Computed values

crystal	space group	method	result
BaIn₂LaMg₂	P3̄m1, #164	DFT-r2SCAN	bare intraband plasma frequency ħω_p 2.52 eV; unscreened plasma energy (minimum over polarisation directions) 1.43 eV; lowest plasmon excitation energy 10.41 eV; α_s (opaque sample) 46 %; visible light transmittance of a 10 nm film 26 %; width of the hyperbolic region 0.00 eV
Ir₂NiZn₃Zr₃	P6̄2m, #189	DFT-r2SCAN	bare intraband plasma frequency ħω_p 3.87 eV; unscreened plasma energy (minimum over polarisation directions) 2.99 eV; lowest plasmon excitation energy 15.06 eV; α_s (opaque sample) 39 %; visible light transmittance of a 10 nm film 18 %; width of the hyperbolic region 0.00 eV
Hg (quicksilver)	Cmmm, #65	DFT-r2SCAN	bare intraband plasma frequency ħω_p 7.37 eV; unscreened plasma energy (minimum over polarisation directions) 6.95 eV; lowest plasmon excitation energy 1.77 eV; onset of interband transitions 1.93 eV; width of the transparent region above the plasmon frequency 0.16 eV; α_s (opaque sample) 32 %
Rh2AgB	R-3m	DFT-r2SCAN	bare intraband plasma frequency ħω_p 6.36 eV; unscreened plasma energy (minimum over polarisation directions) 5.88 eV; lowest plasmon excitation energy 12.21 eV; −ε_1/ε_2 at 633 nm 0.41; α_s (opaque sample) 34 %; visible light transmittance of a 10 nm film 31 %